Calculated properties

| crystal | symmetry | case | method | remark | result |
|---|---|---|---|---|---|
| bare Ru(0001) | - | RuO4 adsorbed on a full inhibitor layer of trichloro(propyl)silane (bound by Si(nPr)Cl3 → SiC3H7Cl* + 2 Cl*; 1.3 per nm²), 1.57 nm² cell | r²SCAN+rVV10 | - | closest O···Ru contact, O of the molecule to Ru of the surface 1.91 angstrom; minimum adsorbate–surface Ru–Ru distance 2.58 angstrom; precursor Ru height above the top non-hydrogen atom of the undisturbed layer -3.3 angstrom; sum of the Bader net atomic charges over the adsorbed molecule -1.67 e |
| interstitial H in amorphous In-Ga-Zn oxide (In:Ga:Zn = 4:1:1) | - | 174-atom sample no. 7 | HISS + transition-state theory with r²SCAN prefactors | a learned potential made the glass; the activation energy is too high, to judge by measurements; corrected for the glass's own relaxation | lg(D / cm² s⁻¹) at 100 °C for q = +1 -16.5; lg(D / cm² s⁻¹) at 200 °C for q = +1 -13.3; lg(D / cm² s⁻¹) at 300 °C for q = +1 -11.1; lg(D / cm² s⁻¹) at 400 °C for q = +1 -9.6 |
| L12 NbZn₃ | - | r2SCAN structure | DFT-PBEsol | - | areal ballistic conductance for transport normal to the (001) plane 0.495 ×10¹⁵ S/m²; areal ballistic conductance for transport normal to the (110) plane 0.510 ×10¹⁵ S/m²; areal ballistic conductance for transport normal to the (111) plane 0.486 ×10¹⁵ S/m² |
| hydroxylated monoclinic ZrO2(-111), with 4.5 bridging OH per nm², carrying the product of Mo(CO)6 → Mo(CO)5* + CO | - | reaction Mo(CO)5* + H2 → Mo(CO)4(H2)* + CO, 1.33 nm² cell | r²SCAN+rVV10 | not checked against measurements | ΔE_rxn (separated reactants → adsorbed products) 0.86 eV; reaction energy between isolated reactants and isolated products 1.11 eV; reaction energy for desorption of the gaseous product 0.25 eV |
| SiMeCl3 adsorbed on bare Ir(111) | - | coverage 0.98 per nm², reacted: split into SiCH3Cl2 (on Ir) and Cl (on Ir), 1 Si-Cl bond opened | r²SCAN+rVV10 | this method missed its lab check; other products may be lower | ΔE_ads, reactive, from the gas phase (exothermic < 0) -1.98 eV |
| polar orthorhombic (Pca21) ZrO2 with Y on 6.25% of the cation sites, Ti on 3.12% of the cation sites and compensating vacancies on 1.56% of the O sites | - | stress-free, one quasi-random Zr29Y2TiO63 cell, single domain, axis 1 the long one and 3 along the polarization as counted from fluorite | DFT-PBEsol | not checked against measurements; uncertain, as one strain is very soft; functionals disagree widely | d33 -2.1 pm/V |
| thermal ALD of IrAl on Al/Ir-terminated IrAl(110) from Ir(acac)(CO)2, then Al(CH3)2Cl, then H2 | - | doses: 10 Pa for 2 s then 100 Pa for 10 s then 100 Pa for 10 s, with 5 s purges, acac: acetylacetonate | a mean-field microkinetic model on RPBE//rev-vdW-DF2 (worse than guessing on published processes) | this model missed its lab check; growth from the precursor alone may be false; the model has no sink for the precursor's carbon, so any that stays limits growth; some by-products' volatility is assumed; self-limited growth | net per-cycle Al growth at 300 °C 1.9 atoms/nm²; net per-cycle Ir growth at 300 °C 1.9 atoms/nm²; net per-cycle Al growth at 400 °C 2.4 atoms/nm²; net per-cycle Ir growth at 400 °C 2.4 atoms/nm² |
| junction with 7 monolayers of bcc W(110) between two fcc Cu(111) electrodes | - | listed from the bottom up, matched at 9:7:9 surface cells, strained by up to 1.7%, each crystal's close-packed rows turned from the last one's by 7° then 7°, the two leads twinned | DFT-r2SCAN | an idealized interface | layer spacing where the tungsten meets the upper copper 2.24 angstrom; minimum W–Cu distance between the W and the top Cu 2.61 angstrom |
| amorphous mixed oxide of indium, gallium and zinc in the atomic proportions 3:1:1 | - | O atom (bonded to 3 In at 2.05 to 2.11 Å), defect-free, quenched sample 1 | DFT-r2SCAN | such values missed their lab check; a learned potential made the glass | ¹⁷O C_Q 6.08 MHz; quadrupolar asymmetry 0.12 |
| reaction H2O* + O* → 2 OH* on Mo/N-terminated β-Mo2N(001) | - | - | harmonic transition-state theory on optB88-vdW//rev-vdW-DF2 | the same calculation in rev-vdW-DF2 missed its lab check on barriers; a lower minimum than the products' lies just after the saddle; no saddle, as the path falls straight to the products | log10 of the reverse rate coefficient in s⁻¹ per surface site at 300 °C, for unit coverages of the reacting species 11.3 |
| indium(III) phosphide (InP) | F4̄3m | in compression along [100], other stresses relaxed | DFT-r2SCAN | - | compressive load per unit instantaneous area at 24% axial shortening 7.06 GPa; compressive load per unit instantaneous area at 26% axial shortening 7.16 GPa; compressive load per unit instantaneous area at 28% axial shortening 7.18 GPa; compressive load per unit instantaneous area at 30% axial shortening 7.30 GPa |
| OH-terminated amorphous SiO₂ (4.1 OH nm⁻²) | - | tetrakis(dimethylamido)hafnium adsorbed on a full inhibitor layer of 2,2,6,6-tetramethyl-3,5-heptanedione (enol) (bound by Hthd + OH* → C11H19O2* + H2O; 1.4 per nm²), 1.45 nm² cell | optB88-vdW//r²SCAN+rVV10 | not checked against measurements; one patch of a glass that a learned potential made; the reference layer relaxed to a lower form; the slab has a lower form | molecular adsorption energy (negative if bound) -1.16 eV |
| amorphous InGaZnO4 of low density (5.24 g/cm³) | - | O atom (bonded to 2 In and 2 Zn; 2.57 Å from the defect) at interstitial H (charge +1; as a hydroxyl; nearest metals Ga at 2.3 Å, Zn at 2.5 Å, In at 2.6 Å, Ga at 2.8 Å and Zn at 3.4 Å) | HSE06 on r²SCAN geometries | such values missed their lab check; a learned potential made the glass; includes a lasting rearrangement of the glass | ¹⁷O C_Q -2.62 MHz |
| 4H-carborundum | - | P replacing Si paired with O replacing C, 4H polytype, charge +2, spin 1/2, on the hexagonal site of C and the quasi-cubic site of Si, about Cs symmetry, nucleus: P with 3 C at 1.78 to 1.79 Å, part of the defect and with the most spin | DD-PBE0 on HSE06 geometries | the isotropic part lacks core polarization | isotropic hfcc a(³¹P) 805 MHz; anisotropic part of the ³¹P hyperfine tensor, (A∥ − a_iso)/2 211 MHz |
| GaP | F-43m | in tension along [110], other stresses relaxed | DFT-r2SCAN | - | deformation energy ΔE at 15% strain in tension 155.8 meV per atom; deformation energy ΔE at 17.5% strain in tension 200.7 meV per atom; deformation energy ΔE at 20% strain in tension 247.8 meV per atom; deformation energy ΔE at 22.5% strain in tension 296.3 meV per atom; deformation energy ΔE at 25% strain in tension 345.0 meV per atom; deformation energy ΔE at 27.5% strain in tension 393.0 meV per atom |
| a (111) superlattice of perovskite SrTiO3 and CaZrO3 | - | 2 and 2 cation planes in turn, stress-free, space group R3, pseudocubic axes a ≤ b ≤ c | PBEsol on r²SCAN+rVV10 geometries | this method missed its lab check | high-frequency dielectric constant along a 5.15; electronic dielectric constant ε_∞ along b 5.15; electronic (ion-clamped) permittivity along c 5.16 |
| β-Si3N4(0001) with 6.0 OH and 6.0 NH per nm² | - | reaction O-H* + HfCp(OMe)3 → O-Hf(OMe)3* + CpH (HfCp(OMe)3 = (cyclopentadienyl)trimethoxohafnium), 1.50 nm² cell, gas at 10 Pa | transition-state theory on r²SCAN+rVV10 | this method missed its lab check on sticking probabilities; a higher saddle may lie on the way; the slab has a lower form; with estimated vibrations | base-10 logarithm of the Arrhenius A factor for reaction from the adsorbed precursor state in s⁻¹ at 250 °C 13.1; log10 k_fwd (k_fwd in s⁻¹, adsorbed reactant) at 250 °C 3.2 |
| eta-TiNi3 | P63/mmc | r2SCAN structure | PBEsol + Boltzmann transport with a constant mean free path | the same calculation in r2SCAN missed its lab check | apparent charge-carrier density from the modulus of the mean Hall constant at 295 K 1.49 ×10²² cm⁻³; μ_H/λ at 295 K (mean free path λ in nm) 0.906 cm²/Vs |
| bare W(110) surface | - | reaction HfCpCl3 → Hf(C5H5)Cl2* + Cl* (HfCpCl3 = trichloro(cyclopentadienyl)hafnium) at a full inhibitor layer of acetylacetone (enol) (bound by Hacac → C5H7O2* + ½ H2; 2.7 per nm²), 1.48 nm² cell | r²SCAN+rVV10 | not checked against measurements; from a constrained structure, not a true saddle | saddle-point energy relative to the isolated reactants 1.11 eV; transition-state energy relative to the adsorbed state 1.68 eV |
| the aqueous cleavage of the Si-O bond of Si(OSiH3)(OH)2-OSiH3 (a cluster model of SiO2) by water (helped by H3PO4) | - | 3 further explicit waters, etchant at 1 mol/L, associative path | PBE0-D3(BJ)/SMD//B3LYP-D4 | this method missed its lab check; in ωB97M-V/SMD it lies below a neighboring minimum, so is no barrier from that side | Gibbs free energy of TS2 (2 H transfers) relative to the separated reactants at 25 °C 74.9 kJ mol⁻¹; free energy of the third transition state (Si-O bond breaking with hydrogen transfer) with respect to the isolated reactants at 25 °C 80.7 kJ mol⁻¹ |
| amorphous Al₂O₃ with a surface OH density of 7.2 nm⁻² | - | surface Al atom (bonded to 5 O, and to F of the adsorbate; 3.5 Å below the adsorbate-free surface's top heavy atom) beside intact adsorbed ClF3, coverage 0.90 per nm² | r²SCAN on r²SCAN+rVV10 geometries | one small patch, and a learned potential made the glass; the surface is metastable, as it has a lower form; at best metastable, as a reacted form is lower | ground-state Bader charge of Al 2.52 e; Al Bader charge (core-hole state, incl. hole charge) 3.00 e |
| fluorine incorporated in place of oxygen in an amorphous In-Ga-O network (In-to-Ga ratio of 1 to 5) | - | at an O site originally bonded to Ga at 1.83 Å, Ga at 1.85 Å, In at 2.13 Å | HISS | a learned potential made the glass; not checked against measurements; one site in one model | reaction energy E_r for occupying the vacant O site from ½F₂ (charge state going from 0 to +1, electron chemical potential at the CBM, negative if downhill) -3.79 eV; reaction energy E_r for occupying the vacant O site from ½F₂ (charge state going from +2 to +1, electron chemical potential at the CBM, negative if downhill) -6.62 eV |
| cubic yttrium(III) oxide | - | O-site vacancy paired with N replacing O, charge -1, atom: N with 4 Y at 2.22 to 2.31 Å, part of the defect | PBEsol ΔSCF on r²SCAN geometries | such values missed their lab check | ΔE_B(N 1s) relative to N_O (q = -1) 0.05 eV |
| MFM capacitor at V = 0 (film: Pca21 Hf₀.₅Zr₀.₅O₂ (001), both electrodes: TiC (111) with Ti termination) | - | 8 cation planes thick, ordered alloy, rock-salt TiC strained to fit the film, abrupt single-domain model, polarization counted from cubic fluorite | PBEsol on r²SCAN+rVV10 geometries | the same calculation in HSE06 missed its lab check; the film became distorted at an interface | electron barrier Φ_e at the interface with negative bound polarization charge 0.62 eV; electron SBH at the interface on the head side of the polarization vector 0.42 eV; p-type Schottky barrier with polarisation pointing away from the interface 3.39 eV; hole barrier height for polarization directed toward the interface 3.60 eV |